DFT results

Al₉TiY₂ (space group #164) by r2SCAN meta-GGA → near-Fermi-level density of states (DOS, window half-width ≈ 0.4 eV) 0.309 states/eV per atom, G_VRH 69.77 GPa, polycrystalline Young's modulus (Hill) 166.1 GPa, maximum zone-centre phonon frequency ω_max of the modelled cell 339.6 cm-1, enthalpy of mixing ΔH_mix from the Pm-3m end members YAl₃ and TiAl₃ 23.81 meV/atom, polycrystalline Poisson's ratio ν (Hill average) 0.191